rev-vdW-DF2 gives the reaction MoH2Cp2* → MoH2(Cp)* + (Cp)* on Mo(110) precovered with 11.4 NH per nm² (1.75 nm² cell) a Mo–C distance in the transition state, breaking bond of 2.89 Å, a magnitude of the imaginary frequency at the transition state in the rigid-slab approximation of 73 1/cm, a total net Bader charge of the adsorbed species in the TS geometry of -0.56 e and a change in forward activation energy on including zero-point energy of -0.09 eV.